We ran r²SCAN+rVV10 on β-MoTe2(001)/TaN(11-20) [P-62m] (remark: this method missed its lab check) and found that its shortest distance across the interface is 3.29 angstrom and its contact potential is -0.33 eV.
When Pnna GeAsSe(001) on I-42d SiO2(110) is calculated with r²SCAN+rVV10, the shortest distance across the interface is 3.13 angstrom and the interface dipole potential is 0.02 eV.
We ran r²SCAN+rVV10 on LaRu2(111)/InSb(111)A and found that its shortest distance across the interface is 2.56 angstrom.
We ran r²SCAN+rVV10 on NbAs(001)/BaI2(100) and found that its shortest distance across the interface is 3.64 angstrom and its interface dipole potential is 0.14 eV.
We ran r²SCAN+rVV10 on BaPd(010)/4H SiC(0001)A and found that its shortest distance across the interface is 2.09 angstrom and its interface dipole potential is -3.06 eV.
When P3221 SiO2(10-10) on Pnnm FeP2(010) is calculated with r²SCAN+rVV10, the shortest distance across the interface is 2.01 angstrom and the interface dipole potential is 1.95 eV.
We ran r²SCAN+rVV10 on cubic BN(100)/RuS2(100) and found that its shortest distance across the interface is 1.85 angstrom.
We ran r²SCAN+rVV10 on P-62m TaN(10-10) on Fdd2 Ba3P4(010) and found that its shortest distance across the interface is 2.48 angstrom and its interface dipole potential is 2.30 eV.
We ran r²SCAN+rVV10 on P-62m Pd2Si(10-10) on F-43m AlAs(110) and found that its shortest distance across the interface is 2.41 angstrom and its interface dipole potential is 0.05 eV.
We ran r²SCAN+rVV10 on Pm-3m TbHg(111) on 6H SiC(0001)B and found that its shortest distance across the interface is 2.38 angstrom and its interface dipole potential is -1.76 eV.
When Pbcn W2C(010) on R-3c LaAlO3(0001) is calculated with r²SCAN+rVV10, the shortest distance across the interface is 2.10 angstrom and the interface dipole potential is 2.14 eV.
We ran r²SCAN+rVV10 on P63/mmc CuS(0001) on R-3 MgPSe3(0001) and found that its shortest distance across the interface is 2.74 angstrom and its interface dipole potential is 1.09 eV.